Simulation summary

Task: estimate the transition-state theory on rev-vdW-DF2//r2SCAN+rVV10 result for the reaction SiHCl3(g) → SiCl3* + H* (dissociative adsorption) at the two atoms of one dimer (bare Si and bare Si) on 2×1-reconstructed clean Si(001) (periodic surface cell, 2.36 nm²) (remark: r2SCAN+rVV10 missed its lab check on barriers).
Answer: log10 of the rate of crossing the barrier in s⁻¹ (from the gas at 1 Torr, per free site, 400 °C) 1.1, log10 of the rate of crossing the barrier in s⁻¹ (from the gas at 1 Torr, per free site, 600 °C) 1.2, log10 of the rate of crossing the barrier in s⁻¹ (from the gas at 1 Torr, per free site, 800 °C) 1.3, log10 of the rate of crossing the barrier in s⁻¹ (from the gas at 1 Torr, per free site, 1000 °C) 1.4, log10 of the rate constant of crossing the barrier in s⁻¹ (from the adsorbed state, 400 °C) 9.6 and log10 of the rate constant of crossing the barrier in s⁻¹ (from the adsorbed state, 600 °C) 10.1

Q: What does rev-vdW-DF2 give for the reaction MoH2Cp2* → MoHCp2* + H* on Mo(110) precovered with 11.4 H per nm² (cell cross-section 1.75 nm^2) (remark: this method missed its lab check on clean surfaces' barriers; the clean surface's value is doubtful)?
A: The energy of the transition state less that on the clean surface, both relative to the gas is 1.19 eV.

Task: estimate the HSE result for a H$_\text{i}$-F$_\text{i}$ pair in low quartz (silicon dioxide) (spin magnetic moments of 1 and 0 μB in charge states +1 and 0, respectively, metastable in charge state 0) (remark: from an extrapolated curve; such values missed their lab check).
Answer: relaxation energy (charge +1, from the geometry of charge 0) 1.62 eV and Huang Rhys factor (charge +1, from the geometry of charge 0) 31

Q: What does HSE give for the point defect Fe$_\text{Si}$ in beta-silicon nitride (charge +1, spin 5/2, about Cs symmetry, nucleus: Si with 4 N at 1.72 to 1.74 Å, 3.1 Å from the atom with the most spin, mean of 2 alike) (remark: a state with opposed spins is lower; not HSE06's ground state; the isotropic part lacks core polarization)?
A: The isotropic ²⁹Si hyperfine coupling a is -4.75 MHz and the axial ²⁹Si hyperfine coupling b (A∥ = a + 2b) is -0.54 MHz.

Task: estimate the PBE0-D3(BJ) result for the gas-phase reaction PH2(iBu) → PH3 + Me2C=CH2 (remark: not checked against measurements).
Answer: activation enthalpy at 298 K (one step) 275.9 kJ/mol and activation entropy at 298 K and 1 bar (one step) 2 J/(mol K)

Task: estimate the spin-polarized r2SCAN+rVV10 on geometries relaxed without spin result for a short-circuited IrO$_2$(100)/HfO$_2$(001)/IrO$_2$(100) capacitor with a polar Pca2_1 film and O-terminated electrodes (8 cation planes thick, rutile IrO2 strained to fit the film, abrupt single-domain model, polarization counted from cubic fluorite) (remark: the same calculation in HSE06 missed its lab check; the electrode is strained by up to 5.1%; the film became distorted at an interface).
Answer: electron barrier (interface that the polarization points away from) 3.94 eV, electron barrier (interface that the polarization points toward) 2.02 eV, hole barrier (interface that the polarization points away from) 1.00 eV and hole barrier (interface that the polarization points toward) 2.92 eV

Q: What does harmonic transition-state theory on r2SCAN+rVV10//rev-vdW-DF2 give for the reaction HN(CH3)2* → N(CH3)2* + H* on Si-terminated TiSi(210) (axes b < c < a) (remark: the same calculation in rev-vdW-DF2 missed its lab check on barriers)?
A: The log10 of the forward rate constant in s⁻¹ (200 °C) is 3.0, the log10 of the forward rate constant in s⁻¹ (300 °C) is 4.9, the log10 of the forward rate constant in s⁻¹ (400 °C) is 6.2, the log10 of the backward rate constant in s⁻¹ (300 °C, per site at unit coverages) is 7.4 and the log10 of the reaction probability per collision from the gas (300 °C) is -0.2.

Task: estimate the r2SCAN+rVV10//rev-vdW-DF2 result for surface-bound Ru(CH$_3$C(O)CHC(CH$_2$)O) on ruthenium (10$\bar{1}$1) (remark: the same calculation in rev-vdW-DF2 missed its lab check).
Answer: formation energy (against Ru(s), CH4(g), H2O(g) and H2(g)) 4.56 eV

Task: estimate the LAK on r2SCAN geometries result for an In atom (bonded to 6 O; 2.59 Å from the defect) at interstitial H (charge -1; as a hydroxyl; nearest metals In at 2.6 Å, Ga at 2.6 Å, In at 2.8 Å, In at 2.8 Å and In at 3.1 Å) in amorphous In-Ga oxide (In:Ga = 3:1) (remark: such values missed their lab check, which had only other elements; a learned potential made the glass; it may ionize in a larger cell; metals trap two of the electrons, and in HSE06 such forms are almost never as stable as charge +1; includes a lasting rearrangement of the glass).
Answer: quadrupole coupling C_Q of ¹¹⁵In -215 MHz

Q: What does scalar-relativistic r2SCAN give for an isolated pair of neutral Br atoms (lowest electronic state found, relative to the separate atoms) (remark: not checked against measurements)?
A: The interaction energy (1.3 Å apart) is 43.38 eV, the interaction energy (1.4 Å apart) is 27.38 eV, the interaction energy (1.5 Å apart) is 16.65 eV, the interaction energy (1.6 Å apart) is 9.519 eV, the interaction energy (1.8 Å apart) is 1.796 eV and the interaction energy (2 Å apart) is -1.273 eV.

Q: What does LDA give for polar orthorhombic (Pca21) ZrO$_2$ with 12.5% Ce on the cation sites, the dopants filling adjacent cation planes in turn, normal to the a axis (no applied stress, Zr$_{28}$Ce$_4$O$_{64}$ supercell, polarization reversed uniformly by way of the tetragonal phase) (remark: the same calculation in r2SCAN+rVV10 missed its lab check; real films switch at far lower fields)?
A: The intrinsic coercive field from the path's steepest slope (forward) is 7.8 MV/cm and the intrinsic coercive field from the path's steepest slope (backward) is 7.8 MV/cm.

Q: What does r²SCAN give for polar orthorhombic (Pca21) HfO2 with Sc on 3.12% of the cation sites and F on 1.56% of the anion sites (stress-free, one quasi-random Hf31ScO63F cell) (remark: not checked against measurements)?
A: The computed band gap (counting any defect levels) is 4.92 eV.

Task: estimate the r²SCAN result for cleavage through a sheet of Be on Cu sites in the (111) plane of Cu (Fm-3m) (4.52 Be per nm² or 1 per 4 primitive cells of the plane, neutral cell, cut between atomic planes 2.06 Å apart) (remark: not checked against measurements).
Answer: change in the rigid work of separation per Be atom (from the pure crystal's) 0.15 eV, peak traction (in rigid separation) 23.2 GPa and relative change in the peak traction (from the pure crystal's) 4.1 %

Task: estimate the r2SCAN+rVV10 on rescaled rev-vdW-DF2 geometries result for the Si-terminated tetragonal MoSi$_2$(112) surface with one Si atom at 0.5 Å depth replaced by Pd (remark: the same calculation in rev-vdW-DF2 missed its lab check on pure metals).
Answer: substitution energy (Pd taken from solid Pd, Si returned to solid Si) -0.01 eV and segregation energy (from the like site 4.4 Å deep, negative if this site is favored) -2.45 eV

Q: What does transition-state theory on optB88-vdW//r2SCAN+rVV10 give for the reaction O-H* + Hf(NMe2)4 → O-Hf(NMe2)3* + HNMe2 (Hf(NMe2)4 = tetrakis(dimethylamido)hafnium) on hydroxylated wurtzite ZnO(0001), with 5.6 bridging OH per nm² (1.08 nm² cell, gas at 10 Pa) (remark: r2SCAN+rVV10 missed its lab check on sticking probabilities; crowded by its periodic images; includes a rearrangement of the surface; the polar slab has an unscreened field)?
A: The log10 of the net rate per site in s⁻¹, ignoring competing reactions (150 °C) is 4.1, the log10 of the net rate per site in s⁻¹, ignoring competing reactions (250 °C) is 4.1, the log10 of the net rate per site in s⁻¹, ignoring competing reactions (350 °C) is 4.0 and the log10 of the net rate per site in s⁻¹, ignoring competing reactions (450 °C) is 4.0.

Q: What does rev-vdW-DF2 give for P on Se's site beside a vacancy of Se in the same plane in free-standing monolayer 2H-WSe2 (remark: not checked against measurements)?
A: The binding energy (positive if they attract) (between neutral defects) is 0.13 eV.